With PBEsol, we obtain for NiAs-type barium oxide (-2% biaxial strain parallel to (11-20)) an E_strained − E_unstrained of 6.535 meV atom⁻¹ and a direction-averaged in-plane stress σip (positive for tension) of -2.616 GPa. Calculations on CsMgAgS2 (Cmme) (-1.5% biaxial strain parallel to (010)) with PET-OMAD-S+D3(BJ) (machine-learned potential) yield an E_strained − E_unstrained of 1.949 meV atom⁻¹ and a direction-averaged in-plane stress σip (positive for tension) of -0.872 GPa.